DFT results

- pristine TiN(100), reaction [C5H7O2]* + Ru(cymene)(chd) → [C5H7O2]Ru(cymene)* + chd (Ru(cymene)(chd) = (1,3-cyclohexadiene)(p-cymene)ruthenium) at a full inhibitor layer of acetylacetone (enol) (bound by Hacac → C5H7O2* + ½ H2; 3.4 per nm²), 1.78 nm² cell, gas at 10 Pa: transition-state theory on optB88-vdW//r2SCAN+rVV10 (remark: not checked against measurements; from a constrained structure, not a true saddle; its electronic state is in doubt; with estimated vibrations) Arrhenius activation energy of the reaction from the adsorbed state (250 °C) 5.46 eV, log10 of the rate constant of the reaction from the adsorbed state in s⁻¹ (250 °C) -40.0